Simulation summary

[DFT-PBEsol] MgPd2 in Pnma: formation energy = -0.57 eV/atom
[mBEEF] Mg2TaN3 in C2/c: formation energy = -1.27 eV/atom
[BLYP] NiPdPt2Si4 in Pm: formation energy = -0.40 eV/atom
[DFT-r2SCAN] AgAsF4 in Pmn2_1 (remark: doubtful: it includes the strain energy of another functional's geometry): formation energy = -1.74 eV/atom
[MACE-MPA-0 (machine-learned potential)] MgO4SnZn2 in Pmm2: formation energy = -1.73 eV/atom
[DFT-HSE06] Al5N3P2 in I4/mmm (remark: doubtful: it includes the strain energy of another functional's geometry): formation energy = -0.43 eV/atom
[AM05] CoNiSi2Zr2 in R-3m (remark: doubtful: it includes the strain energy of another functional's geometry): formation energy = -0.37 eV/atom
[optPBE-vdW] Hf2S2Se4Ti in P-3m1: formation energy = -1.37 eV/atom